Calculated properties

Q: What does r²SCAN give for Sr6Zn2N [P21/c]?
A: The electrons per atom (filled shells, Zn 3d) is 10, the band centre from the Fermi level (filled shells, Zn 3d) is -7.15 eV, the electrons per atom (filled shells, N 2p) is 4.9 and the band centre from the Fermi level (filled shells, N 2p) is -2.21 eV.

Task: estimate the r2SCAN+rVV10 result for orthorhombic Na8As2Te [Immm].
Answer: electrons per atom (filled shells, As 4s) 1.8, band centre from the valence band top (filled shells, As 4s) -9.08 eV, electrons per atom (filled shells, As 4p) 4.8, band centre from the valence band top (filled shells, As 4p) -0.92 eV, electrons per atom (filled shells, Te 5s) 1.8 and band centre from the valence band top (filled shells, Te 5s) -10.96 eV

Q: What does r²SCAN give for tetragonal La2Pd4GaAl3 [P-4m2]?
A: The electrons per atom (filled shells, Ga 4s) is 1.2, the band centre from the Fermi level (filled shells, Ga 4s) is -6.45 eV, the electrons per atom (filled shells, Ga 4p) is 2.1, the band centre from the Fermi level (filled shells, Ga 4p) is -2.68 eV, the electrons per atom (filled shells, Al 3p) is 2.0 and the band centre from the Fermi level (filled shells, Al 3p) is -2.62 eV.

Q: What does r²SCAN give for monoclinic Y3NpPu2N6 [C2/m]?
A: The electrons per atom (filled shells, Y 4d) is 1.5, the band centre from the Fermi level (filled shells, Y 4d) is -2.86 eV, the electrons per atom (filled shells, Np 6d) is 1.8, the band centre from the Fermi level (filled shells, Np 6d) is -3.24 eV, the electrons per atom (filled shells, Np 5f) is 3.9 and the band centre from the Fermi level (filled shells, Np 5f) is -1.04 eV.

Q: What does r²SCAN give for Sr2Ge3 [Cmcm]?
A: The electrons per atom (filled shells, Ge 4s) is 1.6, the band centre from the Fermi level (filled shells, Ge 4s) is -8.40 eV, the electrons per atom (filled shells, Ge 4p) is 3.2 and the band centre from the Fermi level (filled shells, Ge 4p) is -2.62 eV.

Task: estimate the r2SCAN+U+rVV10 result for monoclinic Tl2CoBr2F2 [C2/m].
Answer: electrons per atom (filled shells, Tl 6s) 1.9, band centre from the valence band top (filled shells, Tl 6s) -2.98 eV, electrons per atom (filled shells, Tl 6p) 0.6, band centre from the valence band top (filled shells, Tl 6p) -3.01 eV, electrons per atom (filled shells, Co 3d) 7.2 and band centre from the valence band top (filled shells, Co 3d) -3.06 eV

Q: What does r²SCAN give for orthorhombic Ag4Au8In [Pmm2]?
A: The electrons per atom (filled shells, In 5p) is 2.3 and the band centre from the Fermi level (filled shells, In 5p) is -3.39 eV.

Q: What does r²SCAN give for tetragonal Zr2NiPdCu2Ga2 [P-4m2]?
A: The electrons per atom (filled shells, Cu 3d) is 9.7, the band centre from the Fermi level (filled shells, Cu 3d) is -3.41 eV, the electrons per atom (filled shells, Ga 4s) is 1.2, the band centre from the Fermi level (filled shells, Ga 4s) is -7.17 eV, the electrons per atom (filled shells, Ga 4p) is 2.7 and the band centre from the Fermi level (filled shells, Ga 4p) is -3.13 eV.

Q: What does r²SCAN give for CaMg2Rh3O8 [R3m]?
A: The electrons per atom (filled shells, Rh 4d) is 7.2, the band centre from the Fermi level (filled shells, Rh 4d) is -2.60 eV, the electrons per atom (filled shells, O 2p) is 5.1 and the band centre from the Fermi level (filled shells, O 2p) is -4.10 eV.

Q: What does r²SCAN give for tetragonal La2Au3GaGe4 [P-4m2]?
A: The electrons per atom (filled shells, Ge 4p) is 2.9 and the band centre from the Fermi level (filled shells, Ge 4p) is -3.77 eV.

Task: estimate the r²SCAN result for tetragonal TaPd5Al [P4/mmm].
Answer: electrons per atom (filled shells, Ta 5d) 3.6, band centre from the Fermi level (filled shells, Ta 5d) -3.94 eV, electrons per atom (filled shells, Pd 4d) 9.3, band centre from the Fermi level (filled shells, Pd 4d) -4.14 eV, electrons per atom (filled shells, Al 3p) 2.2 and band centre from the Fermi level (filled shells, Al 3p) -3.89 eV

Task: estimate the r²SCAN result for MgPt3Si [Cm].
Answer: electrons per atom (filled shells, Pt 5d) 9.1, band centre from the Fermi level (filled shells, Pt 5d) -3.64 eV, electrons per atom (filled shells, Si 3p) 2.9 and band centre from the Fermi level (filled shells, Si 3p) -4.95 eV

Task: estimate the r²SCAN result for Ni2HfAl [P63/mmc].
Answer: electrons per atom (filled shells, Ni 3d) 8.8, band centre from the Fermi level (filled shells, Ni 3d) -2.14 eV, electrons per atom (filled shells, Hf 5d) 3.1, band centre from the Fermi level (filled shells, Hf 5d) -2.52 eV, electrons per atom (filled shells, Al 3p) 2.5 and band centre from the Fermi level (filled shells, Al 3p) -3.09 eV

Q: What does r²SCAN give for tetragonal Ti5SiSb2 [I4/mcm]?
A: The electrons per atom (filled shells, Sb 5p) is 3.8 and the band centre from the Fermi level (filled shells, Sb 5p) is -3.89 eV.

Task: estimate the r²SCAN result for tetragonal Ba2Mg4SnGe3 [P-4m2].
Answer: electrons per atom (filled shells, Ge 4s) 1.7, band centre from the Fermi level (filled shells, Ge 4s) -8.04 eV, electrons per atom (filled shells, Ge 4p) 4.1 and band centre from the Fermi level (filled shells, Ge 4p) -1.82 eV

Task: estimate the r²SCAN result for tetragonal Li4AuTl3 [P4/mmm].
Answer: electrons per atom (filled shells, Au 5d) 9.8, band centre from the Fermi level (filled shells, Au 5d) -4.38 eV, electrons per atom (filled shells, Tl 6s) 1.5, band centre from the Fermi level (filled shells, Tl 6s) -6.48 eV, electrons per atom (filled shells, Tl 6p) 2.3 and band centre from the Fermi level (filled shells, Tl 6p) -2.35 eV

Task: estimate the r2SCAN+rVV10 result for triclinic CsTe2Se [P-1].
Answer: electrons per atom (filled shells, Cs 5p) 6.0, band centre from the valence band top (filled shells, Cs 5p) -8.92 eV, electrons per atom (filled shells, Te 5s) 1.9, band centre from the valence band top (filled shells, Te 5s) -11.10 eV, electrons per atom (filled shells, Te 5p) 4.2 and band centre from the valence band top (filled shells, Te 5p) -2.75 eV

Task: estimate the r²SCAN result for spinel cadmium gallate [Fd-3m].
Answer: electrons per atom (filled shells, Cd 4d) 9.9, band centre from the valence band top (filled shells, Cd 4d) -5.92 eV, electrons per atom (filled shells, Ga 4s) 0.5, band centre from the valence band top (filled shells, Ga 4s) -5.19 eV, electrons per atom (filled shells, Ga 4p) 0.7 and band centre from the valence band top (filled shells, Ga 4p) -3.08 eV

Q: What does r²SCAN give for monoclinic Y6As5F [C2/m]?
A: The electrons per atom (filled shells, F 2p) is 5.7 and the band centre from the Fermi level (filled shells, F 2p) is -7.08 eV.

Task: estimate the r²SCAN result for tetragonal LaZn2Ge [P4/mmm].
Answer: electrons per atom (filled shells, Ge 4s) 1.6, band centre from the Fermi level (filled shells, Ge 4s) -7.96 eV, electrons per atom (filled shells, Ge 4p) 3.1 and band centre from the Fermi level (filled shells, Ge 4p) -2.16 eV

Q: What does r²SCAN give for monoclinic Mg2PdSn2 [C2/m]?
A: The electrons per atom (filled shells, Pd 4d) is 9.5, the band centre from the Fermi level (filled shells, Pd 4d) is -3.58 eV, the electrons per atom (filled shells, Sn 5s) is 1.6, the band centre from the Fermi level (filled shells, Sn 5s) is -7.47 eV, the electrons per atom (filled shells, Sn 5p) is 3.3 and the band centre from the Fermi level (filled shells, Sn 5p) is -2.85 eV.

Q: What does r2SCAN+rVV10 give for triclinic C16H17NO2S [P-1]?
A: The electrons per atom (filled shells, C 2p) is 2.9, the band centre from the valence band top (filled shells, C 2p) is -4.13 eV, the electrons per atom (filled shells, H 1s) is 0.7, the band centre from the valence band top (filled shells, H 1s) is -5.03 eV, the electrons per atom (filled shells, O 2p) is 4.8 and the band centre from the valence band top (filled shells, O 2p) is -3.39 eV.

Task: estimate the r²SCAN result for orthorhombic BaCuZn3 [Cmcm].
Answer: electrons per atom (filled shells, Ba 5p) 6.0, band centre from the Fermi level (filled shells, Ba 5p) -13.88 eV, electrons per atom (filled shells, Cu 3d) 9.8, band centre from the Fermi level (filled shells, Cu 3d) -3.15 eV, electrons per atom (filled shells, Zn 3d) 10 and band centre from the Fermi level (filled shells, Zn 3d) -7.47 eV

Task: estimate the r²SCAN result for cubic NbNiCuIn [F-43m].
Answer: electrons per atom (filled shells, Nb 4d) 4.5, band centre from the Fermi level (filled shells, Nb 4d) -2.92 eV, electrons per atom (filled shells, Ni 3d) 8.8, band centre from the Fermi level (filled shells, Ni 3d) -2.35 eV, electrons per atom (filled shells, Cu 3d) 9.7 and band centre from the Fermi level (filled shells, Cu 3d) -3.92 eV

Q: What does r²SCAN give for Zr6GaSn [Pm-3]?
A: The electrons per atom (filled shells, Sn 5s) is 1.3, the band centre from the Fermi level (filled shells, Sn 5s) is -8.22 eV, the electrons per atom (filled shells, Sn 5p) is 3.0 and the band centre from the Fermi level (filled shells, Sn 5p) is -3.00 eV.

Q: What does r²SCAN give for monoclinic Rb2(AsF6)Br [C2/m]?
A: The electrons per atom (filled shells, Rb 4p) is 6.0, the band centre from the valence band top (filled shells, Rb 4p) is -9.18 eV, the electrons per atom (filled shells, As 4s) is 0.6, the band centre from the valence band top (filled shells, As 4s) is -11.59 eV, the electrons per atom (filled shells, As 4p) is 0.9 and the band centre from the valence band top (filled shells, As 4p) is -7.79 eV.

Task: estimate the r²SCAN result for Rh4In3Al [P4/mmm].
Answer: electrons per atom (filled shells, Rh 4d) 8.5, band centre from the Fermi level (filled shells, Rh 4d) -2.60 eV, electrons per atom (filled shells, In 5s) 0.9, band centre from the Fermi level (filled shells, In 5s) -7.03 eV, electrons per atom (filled shells, In 5p) 2.0 and band centre from the Fermi level (filled shells, In 5p) -4.24 eV

Q: What does r2SCAN+rVV10 give for Cs2Tl3InBr6 [C2/m]?
A: The electrons per atom (filled shells, Cs 5p) is 6.0, the band centre from the valence band top (filled shells, Cs 5p) is -7.69 eV, the electrons per atom (filled shells, Tl 6s) is 2.0, the band centre from the valence band top (filled shells, Tl 6s) is -3.98 eV, the electrons per atom (filled shells, Tl 6p) is 0.8 and the electrons per atom (filled shells, In 5s) is 1.9.

Q: What does r²SCAN give for orthorhombic Y3Ir2Cu2Si4 [Immm]?
A: The electrons per atom (filled shells, Y 4d) is 2.1, the band centre from the Fermi level (filled shells, Y 4d) is -2.59 eV, the electrons per atom (filled shells, Ir 5d) is 8.1, the band centre from the Fermi level (filled shells, Ir 5d) is -3.67 eV, the electrons per atom (filled shells, Cu 3d) is 9.7 and the band centre from the Fermi level (filled shells, Cu 3d) is -3.73 eV.

Task: estimate the r²SCAN result for tetragonal Ca2Sc4Sb3O2 [I4/mmm].
Answer: electrons per atom (filled shells, O 2p) 5.0 and band centre from the Fermi level (filled shells, O 2p) -5.97 eV

Q: What does r2SCAN+rVV10 give for monoclinic Rb3Pu2ZrSe6 [C2/m]?
A: The electrons per atom (filled shells, Rb 4p) is 6.0, the band centre from the Fermi level (filled shells, Rb 4p) is -12.48 eV, the electrons per atom (filled shells, Pu 6d) is 1.9, the electrons per atom (filled shells, Pu 5f) is 5.5, the band centre from the Fermi level (filled shells, Pu 5f) is -0.99 eV and the electrons per atom (filled shells, Zr 4d) is 2.6.

Q: What does r²SCAN give for cubic Ti6Sn2N [Fm-3m]?
A: The electrons per atom (filled shells, N 2p) is 4.2 and the band centre from the Fermi level (filled shells, N 2p) is -5.33 eV.